First-principles data

Sb₂STe₂ [R3m] (at 3 gigapascals) was studied in PBE+D3(BJ), where its volume equals 26.8 Å³/atom.

Within PBEsol, C15 CaAl2 [Fd-3m] is found to have a lattice constant a of 7.937 Å, a density of 2.499 g/cm³, a mean distance to the nearest neighbour of 2.968 Å, a shortest distance from Ca to its first shell of neighbours of 3.290 Å and a longest distance from Ca to its first shell of neighbours of 3.437 Å. In experiments on it, a = 8.02 Å (C15 Laves) and the density is 2.405 g/cm³ (X-ray density).

Within r2SCAN+rVV10, SnGeTe4 [P-3m1] is found to have an energy of formation of -0.03 eV/atom.

CSi₂O₆ [C2] was studied in SevenNet-l3i5 (machine-learned potential), where its bulk modulus equals 72 GPa.

Within PBE, AgPd [P3m1] (biaxially strained by +2.4% in the (112̄0) plane) is found to have a strain normal to the (11-20) plane of -1.921 %.

Within SCAN, WAg [Pm-3m] (remark: doubtful: it includes the strain energy of another functional's geometry) is found to have an energy of formation of 1.34 eV/atom.

Within r2SCAN+D3(BJ), α-PbO [P4/nmm] (-1.5% biaxial strain in the (001) plane, other dimensions held) is found to have an energy relative to the unstrained cell of 4.822 meV/atom and a mean in-plane stress, positive in tension of -2.507 GPa.

AlBNSb [Pmm2] was studied in PBEsol (remark: without LO-TO splitting), where its top optical phonon equals 890 cm-1.

Within PBE+D3(BJ), Zn₂PBr [P3m1] is found to have a lowest optical phonon at the zone centre (negative if imaginary) of 45.99 cm⁻¹.

Ge3Si5 [Amm2] was studied in GFN1-xTB (tight binding) (remark: without LO-TO splitting), where its top optical phonon equals 436 cm-1.

In₃Ga₂Al₃N₈ [P3m1] was studied in SevenNet-0 (machine-learned potential), where its volume equals 12.9 Å³/atom.

Fe₂Co₂Ni [I4mm] was studied in EAM (force field) (remark: without LO-TO splitting), where its top optical phonon equals 289 cm-1.

Within r2SCAN+rVV10, 1T-ferrous chloride (C2/m before relaxation) (remark: doubtful: it includes the strain energy of another functional's geometry) is found to have an energy relative to the R-3m structure of 0.29 meV/atom.

Within LDA, Mg2CdSn5O8 [Pm] is found to have a volume of 16.5 Å³/atom.

Within MACE-MPA-0 (machine-learned potential), Sc₂InGaO₆ [P6̄m2] is found to have a bulk modulus of 162 GPa.

Within r2SCAN+D3(BJ), copper(II) fluoride (CuF₂) [Pbca] is found to have a net moment of 0.00 μB/atom.

Within PET-OMAD-S+D3(BJ) (machine-learned potential), HfSSe [P3m1] (biaxially strained by +2% in the (0001) plane) is found to have an energy relative to the unstrained cell of 7.398 meV/atom and a mean in-plane stress, positive in tension of 2.694 GPa.

filled skutterudite EuOs₄Sb₁₂ (+3% [111] uniaxial strain, lateral dimensions fixed) was studied in PBE, where its largest spin moment on one atom equals 6.816 μB, its energy relative to the unstrained cell equals 9.874 meV/atom and its uniaxial stress, positive in tension equals 4.179 GPa.

A two-dimensional crystal of Bi₄Se₃Te₃ (using the Bi₄S₃Te₃ cell parameters) was studied in HSE06, where its electron affinity equals 4.52 eV.

HfRu2IrO8 [C2/m] was studied in LDA, where its volume equals 10.7 Å³/atom.

ZrO2 [P42/nmc] (+1.5% biaxial strain in the (110) plane, other dimensions held) was studied in PBEsol, where its energy relative to the unstrained cell equals 6.351 meV/atom and its mean in-plane stress, positive in tension equals 6.141 GPa.

WMo₃SeTe₇ [Pm] was studied in r2SCAN+D3(BJ), where its density of states within about 0.4 eV of the Fermi level equals 0.269 states/eV per atom.

Ni₃Pt [Pm3̄m] (using the Ni₃Fe cell parameters) was studied in LDA (remark: doubtful), where its net moment equals 0.42 μB/atom. When unstrained Ni3Pt (Cu3Au type, Pm-3m) is measured, the saturation moment per atom is 0.415 μB (0 K, ordered state).

Within PBE, GeSiO₄ [P2₁/c] is found to have an energy of formation of -2.09 eV/atom.